Formula; Symmetry; Case; Theory; Remark; Result; experiment
orthorhombic Pd2S3; Pmmn, no. 59; (001) slab; r²SCAN+rVV10; -; ionization potential 5.1 eV; -
filled β-Mn-type CMo3Re2; -; (221) slab; r2SCAN; -; surface energy 3.0 J/m²; -
monoclinic BaO7V2Zn; P21/c, no. 14; -; r²SCAN+U; -; "electronic permittivity 3.72; lowest optical vibration at Γ 30 cm⁻¹; highest vibration at Γ, with the longitudinal shift 991 cm⁻¹; lowest polar vibration 30 cm⁻¹; static birefringence 0.801"; -
rhombohedral Cl3CuMn; R-3, no. 148; -; r²SCAN+U+rVV10; -; calculated least direct gap 2.83 eV; -
tetragonal C4TaTi4; I4/m, no. 87; -; r2SCAN; -; "density 6.78 g/cm³; energy above competing phases 55 meV/atom; cohesive energy 7.23 eV/atom; states at Fermi level 0.43 per eV per atom"; -
tetragonal Al2GeO5; I41/amd, no. 141; (001) slab; r2SCAN; may be polar; surface energy 2.7 J/m²; -
tetragonal Ag2AsCuSe4; I-4, no. 82; -; r²SCAN+rVV10; -; volume 24 Å³ per atom; -
rhombohedral Mn3Si2V3; R32, no. 155; (10-10) slab; r2SCAN; -; surface energy 2.2 J/m²; -
tetragonal Al2PbTe; I-42d, no. 122; (100) slab; r²SCAN+rVV10; -; surface energy 0.6 J/m²; -
monoclinic BiInO4; P2/c, no. 13; carriers: electrons; HSE06 with spin-orbit coupling where it matters, at 300 K; -; density-of-states mass of the electrons in HSE06 0.16 mₑ; -
tetragonal Se2Ta5; I4/mmm, no. 139; (001) slab; r²SCAN+rVV10; -; surface energy 0.3 J/m²; -
cubic GeO8Ti3; P-43m, no. 215; -; r2SCAN; -; bulk modulus 255 GPa; -
sulvanite Cu3NbSe4; P-43m; -; HSE06 with spin-orbit coupling; -; "overall share of the conduction edge's spins on one axis in HSE06 33 %; excess of the least direct gap over the band gap with spin-orbit coupling in HSE06 0.55 eV; valley splitting of the valence edge in HSE06 0.000 meV; share of Rashba's pattern in the conduction edge's spins in HSE06 0.00 %"; -
hexagonal Mg5Pr; P6/mmm, no. 191; -; r2SCAN; -; energy of formation -0.1 eV per atom; -
orthorhombic B4Co2Re; Immm, no. 71; -; r2SCAN; -; "density 10.19 g/cm³; energy above competing phases 242 meV/atom; cohesive energy 6.04 eV/atom; states at Fermi level 0.40 per eV per atom"; -
orthorhombic In2O7V2; Pnma, no. 62; -; r²SCAN+U+rVV10; -; bulk modulus 218 GPa; -
triclinic MoO4Sc; P-1, no. 2; -; HSE06; -; calculated band gap 1.9 eV; -
tetragonal Ba2Cu2La2O11Ti2; P4/mmm, no. 123; -; HSE06; -; calculated band gap 2.7 eV; -
hexagonal Laves phase Cr2Nb; -; -; r2SCAN; -; "width of the hyperbolic range of photon energy 0.00 eV; chroma C* 2; lightness L* 83.2; redness a* -1; yellowness b* -1; least plasma energy over polarisations 2.95 eV"; -
triclinic As4Cu3HNa5O16; P1, no. 1; -; r²SCAN+U; -; "largest atomic moment 0.74 μB; magnetisation 0.00 T; lead of parallel spins over the best other order -8 meV per magnetic atom"; -
orthorhombic BiO4Ta; Pnna, no. 52; -; derived from AMSET without the carriers' screening of phonons (r²SCAN's bands fitted to HSE06's, with spin-orbit coupling), and from the phonons' Boltzmann equation (r²SCAN); -; peak figure of merit with holes at 600 K for the lattice scaled from 300 K 0.0968; -
ZnAlSbTe; R3m; -; r2SCAN; -; "lattice thermal conductivity in its best direction at 300 K by the Boltzmann equation in r2SCAN 16.05 W/(m K); rise in the lattice thermal conductivity in r2SCAN at 300 K with one isotope of each element 3.97 %"; -
orthorhombic AlNiTa; Amm2, no. 38; -; r²SCAN, intrinsic part, bands filled at 300 K; without its moments; "spin Hall conductivity in r2SCAN with the spin along its own flow 157 ħ/e S/cm; spin Hall conductivity in r2SCAN -277 ħ/e S/cm"; -
monoclinic Ho2O3; -; -; r2SCAN; -; bulk modulus 165 GPa; Ho2O3 (Mn2O3 type, Ia-3): bulk modulus 134.68 GPa (polycrystal, 298 K, adiabatic, resonance)
NaMnCl3; R-3; (0001) surface; r²SCAN+U+rVV10; -; surface energy 0.2 J/m²; -
orthorhombic La3NS3; Pnma, no. 62; -; HSE06; -; "calculated least direct gap 2.17 eV; calculated band gap with spin-orbit coupling 2.17 eV"; -
monoclinic AlO5SrTa; C2/c, no. 15; -; r2SCAN; -; "lattice thermal conductivity along a at 300 K by the Boltzmann equation in r2SCAN 4.80 W/(m K); lattice thermal conductivity along b at 300 K by the Boltzmann equation in r2SCAN 3.13 W/(m K); lattice thermal conductivity along c at 300 K by the Boltzmann equation in r2SCAN 4.46 W/(m K); free path beyond which half of the heat is carried at 300 K by the Boltzmann equation in r2SCAN 16.1 nm; mean lattice thermal conductivity with one isotope of each element at 300 K by the Boltzmann equation in r2SCAN 4.38 W/(m K); share of the heat-carrying phonons' scattering that is by four-phonon collisions at 300 K by the Boltzmann equation in r2SCAN 11.4 %"; -
Ba2Cu7(AsO4)6; P-1; -; r²SCAN+U; -; calculated band gap 2.1 eV; -
Nb3Si; I-4; (130) surface; r2SCAN; -; surface energy 2.5 J/m²; -
monoclinic ordered AgTe0.5S1.5; Cc, no. 9; -; BSE on r²SCAN; -; "linear dichroism of the S K edge 0.36 Mb; depth of the S K edge's first peak under the conduction band by the Bethe-Salpeter equation 0.6 eV"; -
Ti4VGe3; I4/mcm; -; r2SCAN; -; net moment 0.0 μB per atom; -
rhombohedral Nb5W3; R-3m, no. 166; (01-18) slab; r2SCAN; -; surface energy 2.7 J/m²; -